First-principles data

DFT (PBEsol) run on polar orthorhombic (Pca21) ZrO2 with La on 3.12% of the cation sites, Sc on 3.12% of the cation sites and compensating vacancies on 1.56% of the O sites, stress-free, one quasi-random Zr30LaScO63 cell, uniform polarization reversal with the polar and spacer layers swapping roles (remark: the same calculation in r2SCAN+rVV10 missed its lab check; real films switch at far lower fields) finished: intrinsic Ec from the steepest slope of the path (forward) = 7.9 MV/cm, backward-switching intrinsic Ec, from the steepest gradient of the energy–polarization path = 6.9 MV/cm
DFT (r2SCAN) run on carborundum in P63mc, #186, Si_C at the Si core of the basal 30° Shockley partial, 4H polytype, Burgers vector 1/3⟨1-100⟩, line along ⟨11-20⟩, glide plane (0001), core structure: glide set, with its core atoms paired along the line, one defect per 12.3 Å of line (remark: this method missed its lab check in Si) finished: binding energy to the dislocation in charge state 0 (positive = attractive) = 1.41 eV